Within PBE, VSi₄C₅ (space group Imm2) (with the lattice vectors of NbSi₄C₅) is found to have an electronic density of states near the Fermi level (within about 0.2 eV) of 0.295 states/eV per atom, a spin polarization around the Fermi energy of 98.61 % and a maximum atom-resolved spin moment of 1.116 Bohr magnetons.